Relaxed structures from a DFT study of interstitial B at the 90° Shockley partial in Ge (Fd-3m)

They can include metastable forms and reference structures, such as a clean host or a free molecule. Learned potentials proposed many of the starting structures, and made any amorphous part.

The defect in the dipole's cell (BGe576, charge +2), relaxed in r2SCAN:
577
Lattice="19.6782 -19.7375 0.0104 21.9969 19.7375 -0.0297 0 0 16.0607" pbc="T T T"
Ge 20.501 -16.852 0.008
Ge 22.785 -16.015 0.01
Ge 15.725 -13.57 0.008
Ge 22.692 -13.555 0.009
Ge 18.046 -12.74 0.011
Ge 24.973 -12.69 0.008
Ge 11.004 -10.297 0.016
Ge 18.016 -10.271 0.009
Ge 24.947 -10.246 0.007
Ge 20.34 -9.452 0.009
Ge 20.372 -6.988 0.012
Ge 27.273 -6.987 0.005
Ge 15.73 -6.161 0.004
Ge 22.696 -6.163 0.01
Ge 29.582 -6.188 0.027
Ge 8.615 -6.142 0.008
Ge 15.833 -3.691 0.007
Ge 22.803 -3.701 0.014
Ge 3.833 -2.875 0.015
Ge 18.206 -2.882 0.008
Ge 25.131 -2.871 0.013
Ge 18.52 -0.429 0.016
Ge 25.404 -0.416 0.007
Ge 1.13 0.418 0.015
Ge 20.853 0.417 0.003
Ge 27.755 0.397 -0.008
Ge 28.154 2.841 0.006
Ge 35.507 2.805 -0.007
Ge 7.671 2.919 -0.004
Ge 21.148 2.87 0.01
Ge 14.356 3.017 0.02
Ge 23.491 3.705 0.014
Ge 37.814 3.698 -0.013
Ge 16.659 3.759 0.007
Ge 30.634 6.097 0.023
Ge 16.723 6.195 0.007
Ge 23.609 6.168 0.006
Ge 32.988 6.933 -0.009
Ge 19.027 7.002 0.001
Ge 25.949 6.98 0.011
Ge 25.984 9.449 0
Ge 12.159 9.457 -0.013
Ge 19.052 9.452 -0.002
Ge 14.462 10.244 0.016
Ge 21.354 10.28 -0.008
Ge 28.317 10.262 0.007
Ge 14.441 12.676 0.044
Ge 21.32 12.74 -0.016
Ge 28.293 12.741 -0.008
Ge 23.625 13.565 -0.016
Ge 23.527 16.027 -0.022
Ge 29.628 -3.741 0.058
Ge 31.931 -2.954 0.147
Ge 3.494 -0.411 0.073
Ge 7.949 0.45 0.071
Ge 30.578 3.596 0.062
Ge 13.924 0.64 0.28
Ge 32.534 -0.653 0.877
Ge 11.603 0.648 1.308
Ge 34.859 -0.646 1.762
Ge 11.04 3 1.844
Ge 12.199 -6.082 1.944
Ge 12.235 -3.577 1.877
Ge 39.36 0.418 1.945
Ge 8.715 7.067 1.94
Ge 17.042 -16.854 2.009
Ge 19.338 -16.014 2.016
Ge 19.23 -13.555 2.014
Ge 26.121 -13.524 2
Ge 14.5 -12.795 2.015
Ge 21.534 -12.732 2.014
Ge 14.499 -10.298 2.009
Ge 21.499 -10.272 2.013
Ge 28.376 -10.248 1.986
Ge 16.838 -9.464 2.019
Ge 30.691 -9.499 2.004
Ge 9.838 -9.433 2.025
Ge 23.803 -9.439 2.016
Ge 30.687 -7.08 2.014
Ge 16.873 -6.984 2.024
Ge 23.831 -6.986 2.017
Ge 9.845 -6.923 2.012
Ge 19.217 -6.172 2.021
Ge 26.14 -6.169 2.011
Ge 5.038 -3.685 2.028
Ge 19.325 -3.703 2.029
Ge 26.227 -3.715 2.02
Ge 35.244 -3.042 2.004
Ge 21.672 -2.875 2.021
Ge 7.359 -2.825 2.041
Ge 14.678 -2.817 1.992
Ge 21.926 -0.415 2.029
Ge 28.761 -0.447 2.021
Ge 17.491 0.417 2.047
Ge 24.271 0.424 2.007
Ge 4.261 2.889 2.011
Ge 17.717 2.874 2.019
Ge 24.636 2.873 2.021
Ge 34.165 3.527 1.993
Ge 20.036 3.702 2.019
Ge 27.024 3.678 2.032
Ge 6.508 3.77 1.98
Ge 13.27 3.895 2
Ge 34.155 6.052 1.991
Ge 20.147 6.161 2.011
Ge 27.117 6.152 2.02
Ge 13.298 6.3 2.012
Ge 29.481 6.936 2.046
Ge 15.61 7.025 2.013
Ge 22.465 6.995 2.011
Ge 29.505 9.438 2.017
Ge 15.617 9.452 2.018
Ge 22.503 9.458 2.004
Ge 17.909 10.274 2.003
Ge 24.823 10.283 2.004
Ge 17.874 12.719 1.994
Ge 24.8 12.751 1.997
Ge 20.16 13.554 1.991
Ge 27.119 13.583 1.999
Ge 20.059 16.007 1.976
Ge 22.337 16.849 1.98
Ge 22.011 19.312 1.976
Ge 32.979 -6.298 2.088
Ge 32.973 -3.876 2.134
Ge 28.536 -2.909 2.06
Ge 15.176 -0.386 2.091
Ge 4.668 0.436 2.082
Ge 31.696 2.772 2.122
Ge 7.082 -0.354 2.195
Ge 31.042 0.378 2.459
Ge 11.739 -0.357 3.611
Ge 35.843 0.368 3.811
Ge 11.132 -2.765 3.912
Ge 38.224 -0.437 3.92
Ge 9.885 3.853 3.864
Ge 9.87 6.276 3.924
Ge 20.509 -16.849 4.023
Ge 22.789 -16.01 4.028
Ge 15.729 -13.577 4.015
Ge 22.686 -13.557 4.022
Ge 18.049 -12.746 4.02
Ge 24.975 -12.729 4.018
Ge 11.006 -10.298 4.026
Ge 18.02 -10.279 4.021
Ge 24.936 -10.283 4.018
Ge 20.342 -9.459 4.021
Ge 27.23 -9.468 4.001
Ge 13.335 -9.427 4.008
Ge 20.375 -6.996 4.023
Ge 27.232 -7.04 4.015
Ge 13.351 -6.923 3.987
Ge 29.542 -6.31 4.014
Ge 22.694 -6.166 4.023
Ge 8.684 -6.052 4.03
Ge 15.713 -6.131 4.03
Ge 29.571 -3.905 4.031
Ge 36.357 -3.79 4.031
Ge 22.798 -3.707 4.025
Ge 15.788 -3.65 4.04
Ge 8.671 -3.531 4.023
Ge 3.807 -2.884 4.025
Ge 18.181 -2.866 4.039
Ge 25.117 -2.881 4.023
Ge 3.47 -0.421 4.027
Ge 25.341 -0.423 4.02
Ge 1.141 0.425 3.994
Ge 27.656 0.387 4.008
Ge 35.498 2.83 3.967
Ge 14.29 2.906 3.986
Ge 21.154 2.874 4.03
Ge 7.617 3.018 4.015
Ge 16.605 3.701 4.021
Ge 23.498 3.709 4.026
Ge 37.817 3.693 3.979
Ge 16.703 6.152 4.017
Ge 23.616 6.176 4.02
Ge 32.996 6.93 4.008
Ge 19.01 6.978 4.015
Ge 25.957 6.996 4.021
Ge 12.159 7.066 4.016
Ge 19.043 9.431 4.007
Ge 12.155 9.484 4.021
Ge 26 9.473 4.013
Ge 14.472 10.228 4.032
Ge 21.345 10.269 4.011
Ge 28.338 10.306 4.014
Ge 21.314 12.728 4
Ge 28.339 12.801 4.004
Ge 16.733 13.507 4.016
Ge 23.615 13.556 4.001
Ge 23.51 16.015 3.989
Ge 18.918 16.843 3.986
Ge 31.803 -3.011 4.145
Ge 18.485 -0.411 4.106
Ge 14.033 0.444 4.071
Ge 20.847 0.42 4.067
Ge 28.156 2.822 4.06
Ge 30.64 6.096 4.082
Ge 14.463 12.648 4.056
Ge 30.598 3.593 4.153
Ge 8.044 0.63 4.299
Ge 31.218 -0.665 4.707
Ge 10.354 0.638 5.343
Ge 28.925 -0.647 5.804
Ge 34.949 -0.455 5.893
Ge 39.373 0.416 5.933
Ge 10.917 2.98 5.873
Ge 17.021 -16.859 6.023
Ge 19.323 -16.025 6.031
Ge 19.222 -13.563 6.032
Ge 26.118 -13.51 6.04
Ge 14.556 -12.736 6.023
Ge 21.527 -12.741 6.032
Ge 14.527 -10.258 6.013
Ge 21.49 -10.282 6.032
Ge 28.383 -10.26 6.003
Ge 23.793 -9.458 6.025
Ge 30.685 -9.469 6.036
Ge 9.838 -9.438 6.035
Ge 16.861 -9.445 6.026
Ge 16.891 -6.975 6.026
Ge 23.814 -7.009 6.031
Ge 30.684 -7.049 6.04
Ge 9.845 -6.933 6.033
Ge 19.233 -6.167 6.03
Ge 26.12 -6.206 6.023
Ge 12.193 -6.089 6.011
Ge 26.179 -3.769 6.031
Ge 5.018 -3.705 6.026
Ge 19.342 -3.705 6.034
Ge 12.222 -3.587 5.987
Ge 28.482 -3.026 6.012
Ge 21.688 -2.873 6.035
Ge 35.184 -2.93 5.999
Ge 7.32 -2.819 6.019
Ge 24.316 0.428 6.045
Ge 4.264 2.901 6.027
Ge 17.7 2.871 6.037
Ge 24.629 2.882 6.039
Ge 13.228 3.739 6.002
Ge 20.029 3.698 6.033
Ge 27 3.693 6.04
Ge 34.322 3.674 6.011
Ge 6.517 3.792 6.043
Ge 13.265 6.185 6.01
Ge 20.141 6.161 6.027
Ge 27.108 6.165 6.034
Ge 34.234 6.15 6.007
Ge 8.729 7.044 5.959
Ge 15.578 6.968 6.023
Ge 22.463 6.988 6.027
Ge 29.458 6.981 6.05
Ge 15.607 9.402 6.027
Ge 22.5 9.452 6.02
Ge 29.496 9.466 6.028
Ge 17.903 10.235 6.016
Ge 24.821 10.274 6.021
Ge 17.885 12.678 6.006
Ge 24.792 12.741 6.01
Ge 20.161 13.551 6.006
Ge 27.11 13.566 6.011
Ge 20.077 16.011 5.994
Ge 22.355 16.853 5.999
Ge 22.051 19.321 5.977
Ge 32.989 -6.289 6.059
Ge 32.97 -3.869 6.086
Ge 14.633 -2.816 6.073
Ge 6.797 -0.382 6.128
Ge 21.982 -0.419 6.057
Ge 4.492 0.432 6.064
Ge 17.312 0.426 6.114
Ge 32 2.81 6.119
Ge 14.888 -0.348 6.213
Ge 32.678 0.399 6.293
Ge 10.224 -0.39 7.622
Ge 10.853 -2.801 7.918
Ge 27.949 0.351 7.898
Ge 36.052 0.38 7.895
Ge 9.886 3.84 7.915
Ge 20.5 -16.852 8.043
Ge 22.783 -16.017 8.044
Ge 15.735 -13.56 8.037
Ge 22.69 -13.557 8.041
Ge 18.053 -12.734 8.042
Ge 24.971 -12.694 8.039
Ge 11.01 -10.287 8.043
Ge 18.021 -10.266 8.041
Ge 24.945 -10.25 8.037
Ge 13.347 -9.45 8.023
Ge 20.343 -9.449 8.04
Ge 27.248 -9.436 8.012
Ge 13.379 -6.962 8.002
Ge 20.375 -6.985 8.044
Ge 27.268 -6.996 8.028
Ge 15.733 -6.158 8.036
Ge 22.7 -6.162 8.041
Ge 29.579 -6.207 8.045
Ge 8.614 -6.141 8.039
Ge 29.618 -3.764 8.042
Ge 36.351 -3.803 7.975
Ge 8.529 -3.665 8.028
Ge 15.835 -3.688 8.04
Ge 22.806 -3.699 8.047
Ge 18.209 -2.88 8.042
Ge 25.139 -2.875 8.038
Ge 25.518 -0.43 7.994
Ge 38.353 -0.436 7.967
Ge 20.862 0.417 8.045
Ge 28.21 2.823 8.005
Ge 35.534 2.82 8.012
Ge 7.668 2.919 8.027
Ge 21.15 2.872 8.044
Ge 30.619 3.613 8.044
Ge 23.495 3.705 8.046
Ge 37.833 3.71 8.016
Ge 16.656 3.76 8.041
Ge 30.651 6.112 8.032
Ge 16.721 6.196 8.04
Ge 23.609 6.168 8.039
Ge 9.861 6.262 7.969
Ge 33.002 6.946 8.011
Ge 12.161 7.035 8.013
Ge 19.025 7.003 8.035
Ge 25.949 6.979 8.042
Ge 25.984 9.45 8.033
Ge 12.158 9.457 8.018
Ge 19.051 9.452 8.032
Ge 14.472 10.213 8.03
Ge 21.353 10.282 8.026
Ge 28.317 10.265 8.042
Ge 14.462 12.634 8.034
Ge 21.321 12.741 8.019
Ge 28.292 12.744 8.026
Ge 16.734 13.496 7.997
Ge 23.624 13.568 8.02
Ge 23.527 16.029 8.015
Ge 18.917 16.833 7.992
Ge 31.933 -3.025 8.117
Ge 3.834 -2.874 8.05
Ge 3.491 -0.41 8.114
Ge 18.525 -0.427 8.055
Ge 1.125 0.417 8.063
Ge 7.945 0.45 8.102
Ge 14.353 3.017 8.052
Ge 13.918 0.64 8.312
Ge 32.548 -0.675 8.487
Ge 11.598 0.648 9.34
Ge 34.782 -0.643 9.7
Ge 12.233 -3.578 9.908
Ge 11.038 3.001 9.876
Ge 17.039 -16.854 10.047
Ge 19.23 -13.555 10.048
Ge 26.121 -13.524 10.032
Ge 14.509 -12.786 10.044
Ge 21.534 -12.731 10.046
Ge 14.503 -10.291 10.039
Ge 21.502 -10.271 10.045
Ge 28.374 -10.249 10.016
Ge 30.686 -9.495 10.038
Ge 23.806 -9.437 10.046
Ge 30.684 -7.073 10.043
Ge 23.837 -6.983 10.048
Ge 9.845 -6.924 10.042
Ge 26.15 -6.166 10.038
Ge 12.199 -6.082 9.974
Ge 33.038 -3.976 10.049
Ge 26.24 -3.711 10.049
Ge 35.254 -3.027 9.996
Ge 14.677 -2.817 10.023
Ge 21.98 -0.418 10.048
Ge 24.361 0.411 10.009
Ge 39.346 0.417 10.015
Ge 4.261 2.89 10.045
Ge 24.658 2.867 10.04
Ge 34.199 3.554 10.009
Ge 20.035 3.704 10.05
Ge 27.05 3.652 10.036
Ge 6.507 3.77 10.012
Ge 13.268 3.896 10.032
Ge 27.129 6.134 10.038
Ge 34.165 6.072 10.015
Ge 20.146 6.162 10.043
Ge 13.297 6.301 10.044
Ge 15.608 7.028 10.047
Ge 22.464 6.996 10.042
Ge 8.714 7.066 9.972
Ge 29.51 9.429 10.045
Ge 22.502 9.459 10.037
Ge 17.906 10.275 10.036
Ge 24.823 10.283 10.036
Ge 17.87 12.721 10.027
Ge 24.799 12.75 10.03
Ge 20.156 13.555 10.025
Ge 27.119 13.583 10.033
Ge 20.054 16.008 10.012
Ge 22.333 16.849 10.018
Ge 22.003 19.311 10.032
Ge 19.336 -16.014 10.052
Ge 16.842 -9.46 10.05
Ge 9.84 -9.434 10.054
Ge 16.877 -6.98 10.056
Ge 33.002 -6.373 10.071
Ge 19.223 -6.169 10.053
Ge 5.037 -3.686 10.063
Ge 19.332 -3.7 10.062
Ge 21.683 -2.873 10.054
Ge 28.562 -2.92 10.057
Ge 7.359 -2.825 10.074
Ge 28.832 -0.463 10.054
Ge 15.173 -0.386 10.121
Ge 4.669 0.437 10.118
Ge 17.486 0.42 10.079
Ge 31.169 0.43 10.08
Ge 31.736 2.841 10.116
Ge 17.715 2.878 10.052
Ge 29.492 6.922 10.067
Ge 15.614 9.455 10.052
Ge 7.082 -0.354 10.228
Ge 11.739 -0.358 11.641
Ge 35.688 0.34 11.849
Ge 11.131 -2.766 11.943
Ge 9.886 3.854 11.896
Ge 15.719 -13.585 12.048
Ge 24.979 -12.721 12.05
Ge 24.943 -10.272 12.05
Ge 27.24 -9.453 12.033
Ge 13.334 -9.429 12.039
Ge 27.246 -7.017 12.048
Ge 13.351 -6.924 12.017
Ge 38.132 -0.442 11.961
Ge 1.143 0.426 12.036
Ge 35.471 2.819 12.002
Ge 14.29 2.906 12.016
Ge 7.619 3.019 12.046
Ge 23.508 3.703 12.044
Ge 37.799 3.681 12.014
Ge 23.621 6.171 12.044
Ge 9.87 6.278 11.956
Ge 32.996 6.927 12.036
Ge 19.008 6.98 12.046
Ge 25.965 6.984 12.041
Ge 12.159 7.069 12.048
Ge 19.04 9.433 12.04
Ge 26.004 9.464 12.037
Ge 21.342 10.269 12.042
Ge 28.342 10.296 12.043
Ge 21.31 12.729 12.033
Ge 28.341 12.793 12.034
Ge 16.721 13.518 12.044
Ge 23.612 13.555 12.033
Ge 23.506 16.014 12.024
Ge 18.9 16.849 12.016
Ge 20.509 -16.847 12.058
Ge 22.791 -16.006 12.061
Ge 22.689 -13.552 12.054
Ge 18.042 -12.752 12.053
Ge 11.005 -10.3 12.056
Ge 18.019 -10.282 12.053
Ge 20.342 -9.459 12.052
Ge 20.38 -6.995 12.055
Ge 29.56 -6.272 12.056
Ge 22.702 -6.162 12.054
Ge 8.685 -6.055 12.061
Ge 15.713 -6.132 12.06
Ge 29.591 -3.841 12.061
Ge 36.335 -3.775 12.052
Ge 22.813 -3.703 12.058
Ge 15.788 -3.65 12.07
Ge 8.672 -3.534 12.054
Ge 31.937 -3.201 12.071
Ge 3.803 -2.885 12.059
Ge 18.182 -2.866 12.067
Ge 25.14 -2.874 12.057
Ge 31.587 -0.826 12.083
Ge 3.471 -0.421 12.064
Ge 18.495 -0.412 12.125
Ge 25.399 -0.419 12.053
Ge 14.031 0.444 12.1
Ge 20.864 0.416 12.077
Ge 27.739 0.389 12.061
Ge 28.16 2.827 12.088
Ge 21.161 2.872 12.053
Ge 16.603 3.706 12.053
Ge 30.647 6.076 12.107
Ge 16.699 6.159 12.053
Ge 12.153 9.488 12.054
Ge 14.469 10.235 12.069
Ge 14.454 12.658 12.093
Ge 30.599 3.563 12.181
Ge 8.049 0.631 12.33
Ge 10.358 0.639 13.374
B 30.802 -0.308 13.804
Ge 34.718 -0.478 13.949
Ge 10.92 2.981 13.904
Ge 14.521 -10.266 14.044
Ge 28.383 -10.257 14.036
Ge 12.192 -6.092 14.041
Ge 12.221 -3.589 14.017
Ge 35.177 -2.922 14.042
Ge 7.321 -2.821 14.049
Ge 39.333 0.409 13.954
Ge 13.23 3.74 14.032
Ge 34.303 3.66 14.049
Ge 34.215 6.14 14.042
Ge 13.266 6.186 14.04
Ge 8.73 7.047 13.99
Ge 22.502 9.448 14.047
Ge 17.899 10.242 14.046
Ge 24.823 10.268 14.046
Ge 17.874 12.686 14.036
Ge 24.794 12.736 14.037
Ge 20.152 13.554 14.037
Ge 27.112 13.563 14.039
Ge 20.058 16.014 14.027
Ge 22.34 16.852 14.03
Ge 22.026 19.319 14.003
Ge 17.009 -16.864 14.055
Ge 19.315 -16.027 14.062
Ge 19.219 -13.564 14.063
Ge 26.12 -13.507 14.071
Ge 14.543 -12.747 14.056
Ge 21.526 -12.738 14.063
Ge 21.494 -10.277 14.063
Ge 16.855 -9.451 14.057
Ge 30.683 -9.463 14.068
Ge 9.837 -9.444 14.067
Ge 23.8 -9.447 14.057
Ge 16.888 -6.98 14.056
Ge 23.827 -6.994 14.063
Ge 30.677 -7.041 14.083
Ge 9.845 -6.938 14.064
Ge 32.977 -6.279 14.111
Ge 19.23 -6.17 14.059
Ge 26.138 -6.182 14.059
Ge 5.019 -3.708 14.054
Ge 19.342 -3.707 14.061
Ge 26.218 -3.737 14.067
Ge 28.537 -2.973 14.075
Ge 21.689 -2.874 14.062
Ge 14.633 -2.817 14.102
Ge 28.818 -0.533 14.066
Ge 21.979 -0.42 14.072
Ge 4.502 0.434 14.093
Ge 17.316 0.425 14.134
Ge 24.309 0.428 14.062
Ge 4.268 2.903 14.057
Ge 17.703 2.87 14.064
Ge 24.625 2.881 14.065
Ge 20.033 3.695 14.057
Ge 26.993 3.695 14.071
Ge 6.519 3.794 14.074
Ge 20.144 6.159 14.054
Ge 27.107 6.163 14.061
Ge 15.575 6.981 14.06
Ge 22.467 6.984 14.052
Ge 29.463 6.961 14.081
Ge 15.598 9.42 14.071
Ge 29.499 9.451 14.058
Ge 32.974 -3.855 14.174
Ge 6.804 -0.383 14.157
Ge 14.891 -0.349 14.239
Ge 31.96 2.823 14.198
Ge 32.46 0.414 14.726
Ge 10.227 -0.39 15.652
Ge 10.854 -2.802 15.948
Ge 35.969 0.356 15.899
Ge 9.888 3.841 15.944
Ge 27.25 -9.429 16.043
Ge 13.376 -6.967 16.032
Ge 36.332 -3.802 16.028
Ge 38.297 -0.437 15.98
Ge 9.863 6.263 15.999
Ge 12.163 7.035 16.041
Ge 16.726 13.5 16.032
Ge 18.899 16.836 16.03
Ge 13.341 -9.456 16.054
Ge 8.531 -3.666 16.058
